Calculated properties

When Cs2CaSnF6 (Fm-3m) is calculated with r2SCAN shifted to the HSE06 gap, the refractive index at long wavelengths is 1.63, the electronic permittivity is 2.65, the refractive index at 589 nm is 1.65, the Abbe number is 35, the onset of direct absorption at 1 per μm is 5.64 eV and the calculated onset above band gap is 0.28 eV.
When CaFeCmHfO6 (F-43m) is calculated with r2SCAN+U shifted to the HSE06 gap, the refractive index at long wavelengths is 2.12, the electronic permittivity is 4.48, the refractive index at 589 nm is 2.17, the Abbe number is 28, the onset of direct absorption at 1 per μm is 3.80 eV and the calculated onset above band gap is 0.08 eV.
We ran r2SCAN shifted to the HSE06 gap on NaNiPaSe3 (Cmcm) and found that its refractive index at long wavelengths is 3.05, its electronic permittivity is 9.29, its refractive index at 589 nm is 3.63, its birefringence at long wavelengths is 0.736, its birefringence at 589 nm is 1.396 and its onset of direct absorption at 1 per μm is 1.43 eV.
When P6Sn2Sr5 (Pbam) is calculated with r2SCAN+rVV10 shifted to the HSE06 gap, the refractive index at long wavelengths is 3.02, the electronic permittivity is 9.15, the refractive index at 589 nm is 3.39, the birefringence at long wavelengths is 0.300, the birefringence at 589 nm is 0.104 and the onset of direct absorption at 1 per μm is 0.97 eV.